Q: What does r2SCAN+rVV10 give for Y2Ni2Sn (Immm)?
A: The bulk modulus K is 100 GPa.

Q: What does r²SCAN give for Pd2Cu (Immm)?
A: The bulk modulus K is 176 GPa.

Q: What does r2SCAN+U give for rhombohedral FeCr8Mo7F48 (R-3)?
A: The bulk modulus K is 33 GPa.

Q: What does r²SCAN give for Nb6Mo5Ru (Immm)?
A: The bulk modulus K is 229 GPa.

Q: What does r2SCAN+rVV10 give for rhombohedral CdInAsS (R3m)?
A: The bulk modulus K is 61 GPa.

Q: What does r²SCAN give for triclinic Ti16Sn3WO40 (P1)?
A: The bulk modulus K is 205 GPa.

Task: estimate the r²SCAN result for tetragonal Hg3BeSe4 (I-42m).
Answer: bulk modulus K 56 GPa

Task: estimate the r²SCAN result for monoclinic ZnGeO3 (zinc metagermanate) (C2/c).
Answer: bulk modulus K 103 GPa

Q: What does r2SCAN+rVV10 give for cubic ordered Sn0.5Ge0.5 (F-43m)?
A: The bulk modulus K is 57 GPa.

Task: estimate the r²SCAN result for LiEuH3 (Pm-3m).
Answer: bulk modulus K 49 GPa

Task: estimate the r2SCAN+U result for ilmenite-type MnGeO3 (R-3).
Answer: bulk modulus K 184 GPa

Q: What does r²SCAN give for tetragonal CaAg6Si2 (P4/mmm)?
A: The bulk modulus K is 90 GPa.